Simulation summary

Compound, System, Method, e²qQ/h for ⁶⁹Ga [MHz], net spin within the atom's Voronoi cell [electrons]
gallium(III) nitride, "Zn-on-Ga substitution paired with a B-on-Ga substitution (ZnGa–BGa), charge 0, spin 1/2, about C1 symmetry, nucleus: Ga with 4 N at 1.92 to 1.94 Å, 1.93 Å from the atom with the most spin", PBEsol on HSE06 geometries, 9.22, -0.001